Simulation summary

When the reaction Ru(C6H6)(chd·H)* + H2 → Ru(chd·H)(H2)* + C6H6 (with further changes of bonds) on methylated amorphous SiO2 (a model of SiOCH), with 2.8 Si-CH3 and 1.4 OH per nm², carrying the product of O-H* + Ru(C6H6)(chd) → O-Ru(C6H6)(chd·H)* (simulation cell cross-section 1.45 nm²) is calculated with rev-vdW-DF2//r2SCAN+rVV10 (remark: not checked against measurements; a lower path may exist; one patch of a glass that a learned potential made; the slab may have a lower form), the activation barrier (from the adsorbed state) is 1.24 eV and the transition-state energy (relative to the separated reactants) is 1.17 eV.
When the etch step (*Si)2SnF2 + HF(g) → (*Si)SnF3 + *SiH (HF breaking the Sn-Si back bond; once the site has reacted with 1 F2; Sn in place of the reacting Si atom) on Si(100)-2×1 with the dangling bond of every dimer atom saturated by one F (supercell cross-section 1.18 nm²) is calculated with HSE06-D3(BJ)//r2SCAN+rVV10 with a CCSD(T) cluster correction (remark: r2SCAN+rVV10 missed its lab check on barriers), the activation barrier (from the adsorbed state) is 1.88 eV, the transition-state energy (relative to the separated reactants) is 1.55 eV and the reverse barrier is 1.55 eV.